With hybrid DFT (HSE06), we obtain for Ag substituting for Pt in CuPt₂Y (No. 123) (1-in-16 replacement) (remark: doubtful) a substitution energy of 2.04 eV.
Calculations on tetragonal HfO₂ with SCAN yield a computed widest band gap in the vicinity of the Fermi level of 5.087 eV and a computed energy gap between occupied and unoccupied states of 5.087 eV. Measurements on HfO2 (phase not stated) find a band gap of 5.8 eV (approximate).
Calculations on neutral Y on the La site in YLa₆Se₈ (No. 139) (30-atom cell, μi = μi(pure element)) with DFT (PBEsol) yield a formation energy E_f of 0.38 eV.
Calculations on Pd substituting for Ga in alpha-Ga₂O₃ (No. 167) (1-in-16 replacement) with DFT (r2SCAN) yield a substitution energy of 4.88 eV.
With MS-PBEl, we obtain for β-FeSi₂ a computed widest band gap in the vicinity of the Fermi level of 1.039 eV and a computed energy gap between occupied and unoccupied states of 1.039 eV. When it is measured, the band gap is 0.85 eV (orthorhombic β, 298 K, direct).
Calculations on CuAg₂SbSe₄ (No. 121) with MACE-MPA-0 (machine-learned potential) yield a K0 of 46 GPa.
With HISS, we obtain for Zr2Al2Si2C5 (R-3m) a K0 of 215 GPa.
Calculations on Nb₂HfB₄ (No. 71) with DFT (PBEsol) yield a R(589 nm) of 50.42 %, an index of refraction at 589 nm of 3.309, an index of refraction at 193 nm of 1.919 and an optical constant k at λ = 193 nm of 1.923.